Computed values

Task: estimate the r2SCAN+U+rVV10 result for Co$_{2}$NpBr$_{8}$ [C2/m].
Answer: formation energy from the elements -1.01 eV/atom

Q: What does r2SCAN+rVV10 give for CsAgBrCl [P4/nmm]?
A: The calculated energy gap is 2.44 eV.

Task: estimate the DFT (r2SCAN) result for Ti2Cu2AuZn2 [R-3m].
Answer: average Bader volume of Ti 11.0 Å3, average Bader volume of Cu 14.6 Å3, average Bader volume of Au 21.9 Å3 and average Bader volume of Zn 13.4 Å3

Q: What does r2SCAN+U shifted to the HSE06 gap give for manganese(II) metaphosphate (MnP$_{2}$O$_{6}$) [C2/c]?
A: The refractive index extrapolated to infinite wavelength is 1.63, the electronic dielectric constant is 2.66, the refractive index n (λ = 589 nm) is 1.64, the double refraction at long wavelengths is 0.045, the optical anisotropy Δn (589 nm) is 0.047 and the Abbe's number is 73.
Experimentally, MnP2O6 (amorphous) has a refractive index of 1.577 (at 546.06 nm, melt-quenched glass).

Q: What does DFT (r2SCAN) give for Sr$_{2}$SnGe [P2$_{1}$/m]?
A: The electronic DOS at the Fermi energy is 0.33 per eV per atom.

Task: estimate the DFT (r2SCAN) result for La4InSn3 [Pmm2].
Answer: electric field gradient V$_{zz}$ at In -11.3 ×10²¹ V/m², In quadrupolar asymmetry parameter η$_{Q}$ 0.78, In NQCC (absolute value) 210 MHz and highest NQR transition frequency for In 33.3 MHz

Task: estimate the r2SCAN+rVV10 result for Zr$_{3}$BiTe [P2$_{1}$/m] (remark: metallic, and in good metals electrons carry most of the heat).
Answer: Pugh's ratio B/G 1.81, speed of sound (longitudinal) 4.04 km s⁻¹, shear sound velocity 2.28 km s⁻¹, average speed of sound 2.54 km s⁻¹, Debye temperature 260 K and theoretical minimum κ$_{L}$ 0.57 W/m·K

Q: What does DFT (r2SCAN) give for the 119Sn Mössbauer resonance in La$_{2}$Pd$_{4}$SnP$_{3}$ [P$\bar{4}$m2]?
A: The tin isomer shift referenced to SnO$_{2}$ or CaSnO$_{3}$ is 2.13 mm/s, the Sn Mössbauer ΔE$_{Q}$ is 1.95 mm/s, the electric field gradient V$_{zz}$ at Sn is -23.6 ×10²¹ V/m² and the Sn quadrupolar asymmetry parameter η$_{Q}$ is 0.00.